Computed values

gaseous MoCl2(NMe2)⁻, quintet, anion of: dichloro(dimethylamido)molybdenum; ωB97X-D3(BJ); zero point energy (ZPE): 2.244 eV
gaseous NH2I, name: iodoamine; ωB97X-D3(BJ); zero point energy (ZPE): 0.701 eV
gaseous ZnEt(NHtBu)⁻, doublet, anion of: (tert-butylamido)(ethyl)zinc; ωB97X-D3(BJ) (remark: the ion is at best metastable); zero point energy (ZPE): 5.460 eV
gaseous CCl⁻, triplet, anion of: chloromethylidyne radical; ωB97X-D3(BJ); zero point energy (ZPE): 0.031 eV; harmonic frequency: 502 cm^-1
gaseous CoOI2⁻, quintet, anion of: diiodooxocobalt; ωB97X-D3(BJ); zero point energy (ZPE): 0.100 eV
gaseous AgCl(CO)⁻, doublet, anion of: carbonylchlorosilver; ωB97X-D3(BJ); zero point energy (ZPE): 0.176 eV
gaseous IF7⁻, doublet, anion of: iodine heptafluoride; ωB97X-D3(BJ); zero point energy (ZPE): 0.390 eV; min. harmonic vib. freq.: 25 cm^-1; highest ν_harm: 594 cm^-1
gaseous AlMe2(NMe3)⁻, singlet, anion of: dimethyl(trimethylamine)aluminium; ωB97X-D3(BJ); zero point energy (ZPE): 5.220 eV
gaseous ZnMe(OH)⁺, doublet, cation of: hydroxo(methyl)zinc; ωB97X-D3(BJ); zero point energy (ZPE): 1.236 eV; min. harmonic vib. freq.: 66 cm^-1; highest ν_harm: 3846 cm^-1
gaseous InHI2, name: hydridodiiodoindium; ωB97X-D3(BJ); zero point energy (ZPE): 0.203 eV
gaseous SiH2BrI⁺, doublet, cation of: bromoiodosilane; ωB97X-D3(BJ); zero point energy (ZPE): 0.519 eV; min. harmonic vib. freq.: 113 cm^-1; highest ν_harm: 2374 cm^-1
gaseous HfCl3(acac)⁺, doublet, cation of: (acetylacetonato)trichlorohafnium; ωB97X-D3(BJ); zero point energy (ZPE): 3.128 eV
gaseous Zr(OH)4⁺, doublet, cation of: tetrahydroxozirconium; ωB97X-D3(BJ); zero point energy (ZPE): 1.395 eV
gaseous AlMe3(C2H4), name: (ethylene)trimethylaluminium; ωB97X-D3(BJ); zero point energy (ZPE): 4.376 eV
gaseous ZnMe(tBu)⁺, doublet, cation of: (tert-butyl)(methyl)zinc; ωB97X-D3(BJ); zero point energy (ZPE): 4.217 eV
gaseous AlCl2(NMe3), name: dichloro(trimethylamine)aluminium; ωB97X-D3(BJ); zero point energy (ZPE): 3.479 eV